With HSE06-D3(BJ)//r²SCAN+rVV10, we obtain for the reaction O-H* + Co(iPr-amd)2 → O-Co(iPr-amd)* + HiPr-amd (first ligand exchange; iPr-amd = N,N'-diisopropylacetamidinato) on α-phase Al2O3(0001) surface after hydroxylation, with an areal density of bridging OH of 15.3 nm⁻² (slab model with a 1.37 nm² lateral cell) (remark: r2SCAN+rVV10 missed its lab check on barriers; the path ends above the lowest product, and the step's own rise may be far lower) an energetic span of the reaction path, desorption included (largest rise from any state to a later one) of 1.19 eV.
With BEEF-vdW on rescaled rev-vdW-DF2 geometries, we obtain for carbon diffusion from below toward the Ru(10-11) surface (1.5 C atoms/nm², from the most stable subsurface site within 2.15 Å of the surface to the most stable surface site) (remark: the same calculation in rev-vdW-DF2 missed its lab check) a ZPE-uncorrected overall barrier of 0.03 eV.
With r²SCAN+rVV10, we obtain for the reaction N-H* + SiH2(NEt2)2 → N-SiH2(NEt2)* + HNEt2 (first ligand exchange) on TiN(111), with a full layer of NH in the places of the next N (slab model with a 0.93 nm² lateral cell) (remark: this method missed its lab check on barriers; a higher saddle may lie on the way; the path ends above the lowest product, and the step's own rise may be far lower) an energetic span of the reaction path, desorption included (largest rise from any state to a later one) of 1.25 eV.
With rev-vdW-DF2//r²SCAN+rVV10, we obtain for the ligand transfer F* + SiH2Cl2 → Cl* + SiH2FCl, which hands Cl to a top Ga atom (originally bonded to 3 F and 2 O) on fluorinated β-Ga2O3(010), with 11.6 F per nm² (1.37 nm² cell) (remark: r2SCAN+rVV10 missed its lab check on barriers; a lower path may exist; a more strongly bound state lies off this path; the ligand ends on another atom; the surface is metastable, as it has a lower form) an effective barrier including desorption, defined as the largest rise from any state to a later state of 0.07 eV.
With r²SCAN+rVV10 on rescaled rev-vdW-DF2 geometries, we obtain for in-diffusion of B at Ni-terminated δ-Ni2Si(100) (lattice parameters ordered b < a < c, 1.9 atoms nm⁻² B, B moving from its lowest-energy site at 0–2.15 Å depth to its lowest-energy site at 2.15–4.3 Å depth) (remark: not checked against measurements; a whole plane shifted sideways, so it may depend on the slab's size) a ZPE-uncorrected overall barrier of 2.40 eV.
With rev-vdW-DF2//r²SCAN+rVV10, we obtain for the etch step *NbCl3 + *Cl → NbCl4(g) (the Nb is an adatom, and takes Cl from the terrace) on Nb(110) + 3.3 Cl nm⁻² (terrace) (periodic surface cell, 1.23 nm² in area) (remark: not checked against measurements; a higher saddle may lie on the way; the open-shell product is less sure; the saddle may be that of another motion) an effective barrier including desorption, defined as the largest rise from any state to a later state of 5.39 eV.
With rev-vdW-DF2, we obtain for inward phosphorus diffusion at CoSi2(111) (Si-terminated) (from the most stable adsorbed state of P to its most stable absorbed state at depth ≤ 2.58 Å, at 2.0 atoms/nm²) (remark: not checked against measurements; the thin clean slab is slightly more stable with its upper planes slid; the saddle leads to a state with a displaced host atom) a ZPE-uncorrected overall barrier of 3.20 eV and a zero-point vibrational energy (ZPVE) correction to the barrier height of 0 eV.
With RPBE//r²SCAN+rVV10, we obtain for the reaction O-H* + O-Hf(C5H5)(NMe2)2* → (O)2Hf(C5H5)(NMe2)* + HNMe2 (later ligand exchange; following O-H* + HfCp(NMe2)3 → O-Hf(C5H5)(NMe2)2* + HNMe2; the grafted Hf is bonded to two O and one OH of the surface) on monoclinic ZrO2(001) with a bridging hydroxyl coverage of 7.5 OH/nm² (slab model with a 1.07 nm² lateral cell) (remark: r2SCAN+rVV10 missed its lab check on barriers; the path ends above the lowest product, and the step's own rise may be far lower) an energetic span of the reaction path, desorption included (largest rise from any state to a later one) of 0.45 eV.
Calculations on inward diffusion of O at the Si-terminated ZrSi2(021) surface (axes c < a < b, the most weakly bound atom of an adsorbed layer of 9.8 O atoms/nm² (6 per cell), with the others left on the surface, from its most stable site on the surface to that up to 2.58 Å deep) with rev-vdW-DF2 (remark: not checked against measurements; magnetic, but relaxed without spin) yield a ZPE-uncorrected overall barrier of 0.75 eV, a zero-point vibrational energy (ZPVE) correction to the barrier height of -0.02 eV and a pre-exponential factor k_0 of the rate coefficient at 300 °C of 8.9e+12 s⁻¹.
Calculations on the ligand transfer F* + GaCl3 → Cl* + GaFCl2, which hands Cl to a top La atom (originally bonded to 9 F) on LaF3(0001) surface (periodic surface cell, 1.33 nm² in area) with HSE06-D3(BJ)//r²SCAN+rVV10 (remark: r2SCAN+rVV10 missed its lab check on barriers; a higher saddle may lie on the way; a lower path may exist; a more strongly bound state lies off this path) yield an effective barrier including desorption, defined as the largest rise from any state to a later state of 1.95 eV.
With rev-vdW-DF2//r²SCAN+rVV10, we obtain for the ligand transfer F* + BCl3 → Cl* + BFCl2, which hands Cl to a top In atom (originally bonded to 6 F; already with 2 Cl in place of as many F) on InF3(01-12) surface (periodic surface cell, 1.17 nm² in area) (remark: r2SCAN+rVV10 missed its lab check on barriers; other bonds change too; the product has a lower form; the saddle may be that of another motion) an effective barrier including desorption, defined as the largest rise from any state to a later state of 1.29 eV.
With HSE06-D3(BJ)//r²SCAN+rVV10, we obtain for the ligand transfer F* + AlCl3 → Cl* + AlFCl2, which hands Cl to a top Hf atom (originally bonded to 6 F) on HfF4(100) surface (periodic surface cell, 1.52 nm² in area) (remark: r2SCAN+rVV10 missed its lab check on barriers; a more strongly bound state lies off this path) an effective barrier including desorption, defined as the largest rise from any state to a later state of 1.90 eV.
Calculations on the etch step *Ge + *OH + HBr(g) → *Ge-Br + H2O(g) (HBr turning OH into H2O; once the site has reacted with 1 HBr) on bare rutile GeO2(110) (1.07 nm² cell) with HSE06-D3(BJ)//r²SCAN+rVV10 (remark: not checked against measurements; a better way to the gas may need less; sensitive to the slab's thickness) yield an overall reaction barrier, taken as the greatest climb from any state to a later one on the energy profile including desorption of 2.07 eV.
Calculations on S diffusion into the Si/Ti-terminated TiSi(210) surface (axes b < c < a, 1.0 S atoms/nm², from its most stable site on the surface to that up to 2.15 Å deep) with BEEF-vdW on rescaled rev-vdW-DF2 geometries (remark: not checked against measurements; the saddle leads to a state with a displaced host atom) yield a ZPE-uncorrected overall barrier of 4.08 eV.
Calculations on phosphorus diffusion from below toward the Cu(100) surface (1.7 P nm⁻², emergence from the most stable subsurface site (2.15–4.3 Å deep) to the most stable surface site) with BEEF-vdW on rescaled rev-vdW-DF2 geometries (remark: not checked against measurements; the saddle leads to a state with a displaced host atom) yield a ZPE-uncorrected overall barrier of 0.18 eV.
Calculations on the reaction O-H* + La(iPrCp)3 → O-La(iPrCp)2* + iPrCpH (first ligand exchange) on hydroxylated α-cristobalite SiO2(101) (single silanols, 4.9 OH/nm²) (simulation box cross-sectional area: 1.63 nm2) with rev-vdW-DF2//r²SCAN+rVV10 (remark: r2SCAN+rVV10 missed its lab check on barriers; the path ends above the lowest product, and the step's own rise may be far lower) yield an overall barrier for reaction and desorption, taken as the largest uphill energy difference from any earlier to any later state of 1.23 eV.